{"compound": "Au3CuSn4", "space_group": "P-3m1", "method": "PBEsol", "density of states within about 0.2 eV of the Fermi energy [states/eV per atom]": 0.347}
{"compound": "Ru2CoSn", "space_group": "P4/mmm", "method": "PBEsol", "volume per atom [Å³ per atom]": 14.2}
{"compound": "Eu2NiGa3", "space_group": "P63/mmc", "method": "PBE+U", "formation energy [eV per atom]": -0.42}
{"compound": "TaAs", "space_group": "I41md", "system": "under biaxial strain of +3% in the (110) plane", "method": "PBE", "calculated bandgap energy [eV]": 0.00}